| Crystal | Case | Method | Remark | E_frag (3 + 2 atoms, fragments adsorbed) [eV] |
|---|---|---|---|---|
| a 5-atom Pt cluster on Si(111), with one CH3 on each top Si atom | lowest form found, unreacted with the surface | rev-vdW-DF2 | the same calculation in r2SCAN+rVV10 missed its lab check; includes a change of depth between the clusters; a larger cell may hold a lower, longer shape; rests on an intact structure that is metastable against reacting with the surface | 2.37 |